Calculated properties

Within HSE06 ΔSCF on r2SCAN geometries, Mg on Zn's site next to Sn on Ga's site in InGaZnO4 [P2/m] (Ga and Zn ordered in rows, charge +1, atom: Sn with 5 O at 1.97 to 2.12 Å, part of the defect) (remark: such values missed their lab check, which had only other elements) is found to have a Sn 3d binding energy minus that of tin substituting for gallium in charge state +1 of 0.00 eV. Within rev-vdW-DF2, the bond-breaking step that turns adsorbed CH₃C into adsorbed CH₂C plus hydrogen adatom on Al/Rh-terminated RhAl(110) (remark: not checked against measurements) is found to have a reaction energy relative to isolated adsorbed species, without coadsorbate interactions of -0.04 eV.